Calculated properties

## reaction Ru(C2H5)Cp(CO)* → RuCp(CO)* + C2H5* on Ru(10-15)
rev-vdW-DF2 results
remark: the barrier may be far too high, as the path may not begin at the reactant's lowest pose
Ru-C bond length in the transition state (breaking bond): 2.47 Å
TS imaginary mode frequency with a frozen slab (absolute value): 280 cm^-1
net QTAIM charge on the adsorbate in the transition state: -0.75 e
zero-point energy correction to the forward activation energy: -0.04 eV